Within r2SCAN+rVV10, a W atom (in F5W; bonded to 5 F, and to O of the surface) of reacted WF6 (split into F5OW (with O from the slab, on Hf) and F (on Hf)) on bare m-HfO2(001) surface (coverage 0.95 per nm²) (remark: the surface is metastable, as it has a lower form; other products may be lower) is found to have a minimum W–F bond length of 1.82 Å, a longest W–F bond length of 2.12 Å, a tungsten–oxygen bond distance to the surface of 1.68 Å and a height h above the top non-H atom of the adsorbate-free slab of 2.0 Å.